GGA-PBEsol gives Pt8Pb [I4/mmm] a density of states N(E) averaged over approximately EF ± 0.2 eV of 1.090 states/eV per atom.
r²SCAN gives MnCr [P4/nmm] a density of states N(E) averaged over approximately EF ± 0.2 eV of 1.131 states/eV per atom and a mean Fermi velocity ⟨vF⟩ of 2.746 10⁵ m/s.
GGA-PBEsol gives Y3RuSn3Ge2 [P-62m] (-1.5% uniaxial strain along [1-100]) a density of states N(E) averaged over approximately EF ± 0.2 eV of 0.528 states/eV per atom and an axial stress under uniaxial loading (tensile positive) of 0.600 GPa.
GGA-PBEsol predicts that tetragonal Cu2NiSn [P4/nmm, tetragonal] has a density of states N(E) averaged over approximately EF ± 0.2 eV of 0.450 states/eV per atom, a modulus of rigidity (Hill average) of 41.24 GPa, an E_Hill of 113.3 GPa, an elastic stiffness coefficient c11 of 202.0 GPa, an elastic stiffness coefficient c12 of 102.0 GPa and an elastic stiffness coefficient c13 of 143.7 GPa.